formula; symmetry; system; theory; remark; surface energy [J/m2]
(001)-oriented K2NiF4-type Ba2RuO4 surface; -; slab thickness = 13.3 Å; GGA-PBEsol; -; 0.45
(001)-oriented zirconium disilicide surface; Cmcm; slab thickness = 9.1 Å; SevenNet-0 (machine-learned potential); -; 1.69
α-MgH2; P42/mnm; (001) surface, 12.0 Å film; r²SCAN; doubtful: it includes the strain energy of another functional's geometry; 0.81
(001)-oriented ordered Hf0.5Ti0.5O2 surface; P2_1/c; slab thickness = 5.2 Å; MACE-MPA-0+D3(BJ) (machine-learned potential); -; 1.25
delafossite LaCuO2; R-3m; (11-20) surface, 7.6 Å film; PET-MAD-S 1.6 (machine-learned potential); -; 0.82
TaN; P-6m2; (11-20) surface, 8.7 Å film; DFT-LDA; -; 3.65
TaCr2; P63/mmc; (10-10) surface, 4.2 Å film; PET-OMat-S (machine-learned potential); -; 3.14
(111)-oriented face-centered cubic elemental ruthenium surface; -; slab thickness = 8.7 Å; MACE-MPA-0 (machine-learned potential); -; 2.27